DFT results

[r²SCAN] MnFe₃Co₂ (space group Cmmm, no. 65), (100) surface plane, 7.9 Å thick film: mean distance to the nearest neighbour = 2.429 Å, distance between the film's outermost nuclei = 6.431 Å, shortest distance between two atoms = 2.383 Å
[r²SCAN] CaRh₂GeP (space group I4mm, no. 107), (100) surface plane, 10.1 Å thick film: work function = 4.02 eV